Calculated properties

compound  space group  theory  nearest-neighbour bond length d(Co–Ge) [Å]  nearest-neighbour bond length d(Mg–Co) [Å]
MgCoGe2  Cmcm  DFT (r2SCAN)  2.43  2.58